Computed values

1. rutile germania, arsenic incorporated on the germanium sublattice paired with arsenic incorporated on the germanium sublattice, charge +1, spin 1/2, about C2v symmetry, nucleus: Ge with 6 O at 1.85 to 1.92 Å, 2.87 Å from the atom with the most spin: PBEsol on HSE06 geometries (remark: this charge is never the stable one; the isotropic part lacks core polarization) isotropic ⁷³Ge hyperfine constant -31.4 MHz, anisotropic ⁷³Ge hyperfine coupling constant b (A∥ = a + 2b) -0.07 MHz
2. Ge (germanium), substitutional platinum impurity, at the measured lattice, charge -1, spin 1/2, about Cs symmetry, nucleus: Ge with 1 Pt at 2.39 Å and 3 Ge at 2.44 to 2.49 Å, 2.39 Å from the atom with the most spin, mean of 2 alike: r2SCAN on HSE06 geometries (remark: sensitive to the k-mesh; rough, as it's sensitive to the k-mesh; the isotropic part lacks core polarization) isotropic ⁷³Ge hyperfine constant -54.6 MHz, anisotropic ⁷³Ge hyperfine coupling constant b (A∥ = a + 2b) -4.92 MHz